According to DFT (PBEsol), Al2NP in R3m (at 10 GPa) has a cell volume per atom of 13.8 A^3/atom.